Simulation summary

transition-state theory on optB88-vdW//r2SCAN+rVV10 (no better than guessing on published processes) gives the initial uptake of (2,4-dimethylpentadienyl)(ethylcyclopentadienyl)ruthenium after the inhibitor butylphosphonic acid (100 Pa; a full layer wherever it stays) on bare ruthenium(0001) versus amorphous SiO2, OH coverage 4.1 nm⁻² (p_precursor = 10 Pa) (remark: r2SCAN+rVV10 missed its lab check on sticking probabilities; first steps on ideal surfaces, not a film's selectivity; one patch of a glass that a learned potential made; the slab has a lower form; this approach missed its lab check on selectivity; uptake on Ru(0001) may be too low; uptake on SiO2 is rough) a log10 of the ratio of the uptake rate on Ru(0001) to that on SiO2 at 150 °C of -68.6 and a log10 of the ratio of the uptake rate on Ru(0001) to that on SiO2 at 250 °C of -54.7.